{"formula": "non-crystalline SiO2 with 4.1 surface OH groups per square nanometer", "case": "reaction C4H12NSi* + H2 → C4H13NSi + H* at a full inhibitor layer of bis(dimethylamino)dimethylsilane (bound by SiMe2(NMe2)2 + H* → SiC4H12N* + C2H7N; 2.1 per nm²), simulation cell cross-section 1.45 nm²", "xc": "r2SCAN+rVV10", "remark": "one patch of a glass that a learned potential made; the slab has a lower form", "length of the new H-O bond in the product [angstrom]": 0.96}
{"formula": "non-crystalline HfO2 with 6.7 surface OH groups per square nanometer", "case": "tetrakis(dimethylamido)hafnium adsorbed on a full inhibitor layer of 2,2,6,6-tetramethyl-3,5-heptanedione (enol) (bound by Hthd + OH* → C11H19O2* + H2O; 1.7 per nm²), simulation cell cross-section 1.19 nm²", "xc": "optB88-vdW//r2SCAN+rVV10", "remark": "not checked against measurements; one patch of a glass that a learned potential made", "adsorption energy of the intact molecule, negative when bound [eV]": -0.92}
{"formula": "lanthanum-doped Hf0.5Zr0.5O2 in the polar Pca2_1 phase, La on 6.25% of cation sites with compensating V_O on 1.56% of O sites", "case": "epitaxial constraint: polar phase (001), biaxial strain -2%, orientation of lowest energy for this phase, 1 SQS, Hf15Zr15La2O63", "xc": "HSE06 on r2SCAN+rVV10 geometries", "remark": "not checked against measurements", "top of the occupied states relative to that of the polar orthorhombic Pca2_1 film, anion-aligned [eV]": -0.06, "CBM relative to the polar Pca21 film's CBM, anion-aligned [eV]": -0.11}
{"formula": "zinc-blende Si0.5Ge0.5", "case": "H–O complex (H_i–O_i), an ordered alloy, charge 0, spin 1/2, about Cs symmetry, nucleus: Ge with 4 Si at 2.40 Å, 3.85 Å from the atom with the most spin", "xc": "DD-PBE0 on HSE06 geometries", "remark": "this charge is never the stable one", "net spin within the atom's Voronoi cell [electrons]": 0.047}
{"formula": "surface reaction CH3CNC(CH3)NC(CH2)CH2* → CH2C(CH2)NC(CH3)NCCH2* + H* on the Ni-terminated δ-Ni2Si(100) surface (axes b < a < c)", "xc": "RPBE//rev-vdW-DF2", "activation barrier relative to the adsorbed reactant [eV]": 0.98}
{"formula": "La substituting for Ta in a stack of amorphous Al2O3 sandwiched between TaN(001) electrodes, with 4.8 nm⁻² of excess O", "case": "N = 8.0×10¹³ cm⁻², 0.8 Å from the electrode's outermost plane at interface 1, site with 5 N and 1 O bonds", "xc": "HSE06 hybrid DFT", "remark": "one site in one model", "QTAIM atomic charge of La [e]": 2.06}
{"formula": "Ta(NMe2)5 adsorbed on TiN(111), with a full layer of NH in the places of the next N", "case": "coverage 0.68 × 10¹⁴ cm⁻², molecular state", "xc": "vdW-DF2", "remark": "not checked against measurements; an idealized termination", "binding energy to the surface (negative if bound) [eV]": -0.76}
{"formula": "wurtzite AlN with Li on 4.17% of the cation sites and V on 4.17% of the cation sites", "case": "stress-free, one quasi-random Al44Li2V2N48 cell, uniform polarization reversal through the layered hexagonal structure", "xc": "HSE06 on r2SCAN+rVV10 geometries", "remark": "not checked against measurements", "ferroelectric switching energy barrier [meV per formula unit]": 169.2}
{"formula": "adsorbed CNH2 on ε-TaN(10-11) (N termination)", "xc": "RPBE//rev-vdW-DF2", "remark": "the same calculation in rev-vdW-DF2 missed its lab check", "formation energy referenced to gas-phase CH4, NH3 and H2 [eV]": 1.15}
{"formula": "dissociation of adsorbed Al(N(CH3)2)2F into adsorbed Al(N(CH3)2)F and N(CH3)2 on Al/Rh-terminated RhAl(110)", "xc": "optB88-vdW//rev-vdW-DF2", "remark": "the same calculation in rev-vdW-DF2 missed its lab check", "activation barrier relative to the adsorbed reactant [eV]": 0.75, "energy of the activated complex relative to the reactant in the gas phase [eV]": -2.14}
{"formula": "gas-phase ion-pair formation e⁻ + SnMe(OH) → SnMe⁺ + OH⁻ + e⁻", "xc": "ωB97M-V//ωB97X-D3(BJ)", "remark": "not checked against measurements", "minimum energy thermochemically required for the reaction at 0 K [eV]": 8.93}
{"formula": "an isolated pair of neutral He and Nb atoms", "case": "lowest electronic state found, the interaction energy over the bare nuclei's repulsion", "xc": "scalar-relativistic r2SCAN", "remark": "not checked against measurements", "screening function at r = 1.3 Å": 0.00549, "screening function at r = 1.4 Å": 0.00357, "screening function at r = 1.5 Å": 0.00225, "screening function at r = 1.6 Å": 0.00137, "screening function at r = 1.8 Å": 0.000475, "screening function at r = 2 Å": 0.000176}
{"formula": "B-substituted GaN in the layered hexagonal phase, kept flat, with B at 4.17% cation-site occupancy", "case": "εxx = εyy = -1% referred to the wurtzite phase's (0001) plane, one SQS realization, Ga46B2N48", "xc": "DFT-LDA", "remark": "not checked against measurements", "a [angstrom]": 3.095, "c lattice parameter [angstrom]": 5.220}
{"formula": "the gas-phase dissociative ionization e⁻ + MoCl5(NHMe2) → MoCl4(NHMe2) + Cl⁺ + 2 e⁻", "xc": "PBE0-D3(BJ)//ωB97X-D3(BJ)", "remark": "not checked against measurements", "minimum energy thermochemically required for the reaction at 0 K [eV]": 14.76}
{"formula": "an isolated pair of neutral Cd and Tl atoms", "case": "lowest electronic state found, relative to the separate atoms", "xc": "scalar-relativistic LDA", "remark": "not checked against measurements; lacks spin-orbit coupling, which matters here", "interatomic potential at 2 Å [eV]": 3.961, "interatomic potential at 2.2 Å [eV]": 1.165, "interatomic potential at 2.4 Å [eV]": -0.020, "interatomic potential at 2.6 Å [eV]": -0.482, "interatomic potential at 2.8 Å [eV]": -0.616}
{"formula": "amorphous MoO3 with 4.1 OH per nm² (a model of molybdenum's native oxide)", "case": "MoO2Cl2 adsorbed on a full inhibitor layer of aniline (bound by aniline + OH* → C6H6N* + H2O; 2.7 per nm²), less one molecule per cell,, 1.46 nm² cell, gas at 10 Pa", "xc": "transition-state theory on rev-vdW-DF2//r2SCAN+rVV10", "remark": "not checked against measurements; a structure isn't fully relaxed; one patch of a glass that a learned potential made; with estimated vibrations", "base-10 logarithm of the equilibrium fractional coverage of the intact adsorbate at 400 °C, without reactions": -6.6}